{"compound": "bare ruthenium (Ru(0001)) versus amorphous Si3N4 with F at 4.3 and NH at 4.3 per nm²", "system": "initial uptake of bis(cyclopentadienyl)ruthenium with no inhibitor, precursor at 10 Pa", "method": "transition-state theory on optB88-vdW//r2SCAN+rVV10 (no better than guessing on published processes)", "remark": "r2SCAN+rVV10 missed its lab check on sticking probabilities; first steps on ideal surfaces, not a film's selectivity; one patch of a glass that a learned potential made; the limits are for a further step that takes 1 s or no time; the slab has a lower form; this approach missed its lab check on selectivity; uptake on Ru(0001) may be too high; uptake on fluorinated Si3N4 may be too high", "lower limit of the decimal logarithm of the uptake rate on Ru(0001) relative to that on fluorine-treated Si3N4 at 150 °C": 22.3, "upper estimate of the decadic logarithm of the uptake-rate ratio of Ru(0001) to fluorinated Si3N4 at 150 °C": 24.8}